Calculated properties

* amorphous InGaZnO4, Zn atom (bonded to 4 O; 3.83 Å from the defect) at an O vacancy holding two H (charge +2; as one H on metal and a hydroxyl; the missing O was bonded to 1 In, 1 Ga and 1 Zn; nearest metals Zn at 1.9 Å, Ga at 2.0 Å, In at 2.5 Å, Ga at 2.7 Å and Ga at 3.1 Å): DFT (r2SCAN) (remark: not checked against measurements; a learned potential made the glass; without the cell's charged background, about 0.2 eV higher per unit of positive charge; with the core hole its sign may differ) Zn 1s BE shift (initial state only) vs. mean Zn BE of the defect-free film 0.00 eV, Zn 1s binding energy shift in the initial-state approximation, relative to the same atom without the defect -0.01 eV